The point defect Ga_i in GaCdSbTe [No. 160] was studied in the study of a defect (r2SCAN+rVV10, against HSE06's band edges), where its mid-gap defect formation energy in the most favourable chemical-potential limit equals 1.14 eV and its formation energy of the interstitial with the Fermi level at midgap, referenced to the pure element equals 1.14 eV.
The point defect Li_Mg in rock-salt magnesium sulfide was studied in the study of a defect (r2SCAN, against HSE06's band edges, with one trapped carrier's self-interaction removed), where its mid-gap defect formation energy in the most favourable chemical-potential limit equals -0.43 eV.
Within the study of a defect (r2SCAN+rVV10, against HSE06's band edges), interstitial Ag in Mg3CdTe4 [P-43m] is found to have a mid-gap defect formation energy in the most favourable chemical-potential limit of 0.87 eV and a formation energy of the interstitial with the Fermi level at midgap, referenced to the pure element of 0.87 eV.
Interstitial H in cotunnite-type SnCl2 [Pnma] was studied in the study of a defect (r2SCAN+rVV10, against HSE06's band edges), where its mid-gap defect formation energy in the most favourable chemical-potential limit equals 1.58 eV.
The point defect Na_i in scandium molybdate [No. 60] was studied in the study of a defect (r2SCAN, against HSE06's band edges, with one trapped carrier's self-interaction removed), where its mid-gap defect formation energy in the most favourable chemical-potential limit equals -0.84 eV and its formation energy of the interstitial with the Fermi level at midgap, referenced to the pure element equals -3.15 eV.
Ge on Si's site in Si2ON2 [Cmc21] was studied in the study of a defect (r2SCAN, against HSE06's band edges, with one trapped carrier's self-interaction removed), where its mid-gap defect formation energy in the most favourable chemical-potential limit equals 1.48 eV.
The point defect Pd_Sc in scandium(III) sulfide [No. 70] was studied in the study of a defect (r2SCAN, against HSE06's band edges), where its mid-gap defect formation energy in the most favourable chemical-potential limit equals 1.11 eV and its formation energy of the defect on its preferred site (Fermi level at midgap, most favourable chemical potentials) equals 1.11 eV.
Within the study of a defect (r2SCAN+rVV10, against HSE06's band edges), the point defect P_Te in MgAg2SiTe4 [No. 121] is found to have a mid-gap defect formation energy in the most favourable chemical-potential limit of 0.78 eV.
Within the study of a defect (r2SCAN, against HSE06's band edges), the point defect In_Si in Ag6SiO8S [No. 141] is found to have a mid-gap defect formation energy in the most favourable chemical-potential limit of 2.22 eV and a formation energy of the defect on its preferred site (Fermi level at midgap, most favourable chemical potentials) of 2.22 eV.
Within the study of a defect (r2SCAN+rVV10, against HSE06's band edges), the point defect Zn_i in GaCd2CuSe4 [No. 121] is found to have a mid-gap defect formation energy in the most favourable chemical-potential limit of 1.76 eV and a formation energy of the interstitial with the Fermi level at midgap, referenced to the pure element of 0.91 eV.
Within the study of a defect (r2SCAN+rVV10, against HSE06's band edges), the point defect Cu_i in BeGeSb2 [No. 122] is found to have a mid-gap defect formation energy in the most favourable chemical-potential limit of 1.89 eV and a formation energy of the interstitial with the Fermi level at midgap, referenced to the pure element of 1.43 eV.
The point defect Li_In in ordered In0.875Al0.125As [No. 216] was studied in the study of a defect (r2SCAN+rVV10, against HSE06's band edges), where its mid-gap defect formation energy in the most favourable chemical-potential limit equals 1.57 eV and its formation energy of the defect on its preferred site (Fermi level at midgap, most favourable chemical potentials) equals 1.57 eV.